DFT results

| formula | symmetry | case | method | remark | result |
|---|---|---|---|---|---|
| Zr4AuInN2 | P-6m2 | - | WC | - | density of states within about 0.2 eV of the Fermi level 0.532 states/eV per atom |
| Pd3Ge2 | P-3m1 | - | DFT-r2SCAN | - | density of states within about 0.2 eV of the Fermi level 0.540 states/eV per atom; Drude plasma energy (mean over directions) 6.357 eV; Drude plasma energy (in the basal plane) 6.437 eV; Drude plasma energy (along c) 6.193 eV; resistivity times mean free path, ρλ (mean over directions) 8.671 10⁻¹⁶ Ω m²; resistivity times mean free path, ρλ (in the basal plane) 8.472 10⁻¹⁶ Ω m² |
| Sc3Pd2Au | P4/mmm | on the lattice of Sc3Pd2Ni | DFT (LDA) | - | density of states within about 0.2 eV of the Fermi level 0.727 states/eV per atom |
| Nb2CrMn | Fm-3m | - | WC | - | density of states within about 0.2 eV of the Fermi level 0.812 states/eV per atom; mean Fermi velocity 3.928 10⁵ m/s |
| Zr6C2B | P-31m | on the lattice of Zr6C2N | HSE12s | - | density of states within about 0.2 eV of the Fermi level 0.497 states/eV per atom |
| Ti3Ru5 | P-6m2 | - | rev-vdW-DF2 | - | density of states within about 0.2 eV of the Fermi level 1.332 states/eV per atom |
| ZrMoRu | I4mm | - | DFT (LDA) | - | density of states within about 0.2 eV of the Fermi level 1.029 states/eV per atom; mean Fermi velocity 3.271 10⁵ m/s |
| NbAu4 | I4/m | -2.4% uniaxial strain along [001] | DFT-HSE06 | - | density of states within about 0.2 eV of the Fermi level 0.684 states/eV per atom; energy relative to the unstrained cell 3.614 meV/atom; uniaxial stress, positive in tension -2.342 GPa |
| Hf2RhCu3 | P4mm | at 8 GPa | DFT-PBEsol | - | density of states within about 0.2 eV of the Fermi level 0.495 states/eV per atom |
| YRe2Ga2C | P4/mmm | on the lattice of YMn2Ga2C | r2SCAN+rVV10 | - | density of states within about 0.2 eV of the Fermi level 0.416 states/eV per atom |
| trigonal BaSi2 | P-3m1 | -0.75% biaxial strain in the (11-20) plane | DFT-HSE06 | - | density of states within about 0.2 eV of the Fermi level 0.231 states/eV per atom; mean Fermi velocity 6.238 10⁵ m/s |
| Y2PdAg | P4/mmm | -2% biaxial strain in the (110) plane | r2SCAN+SOC | doubtful | density of states within about 0.2 eV of the Fermi level 0.714 states/eV per atom; mean Fermi velocity 5.189 10⁵ m/s |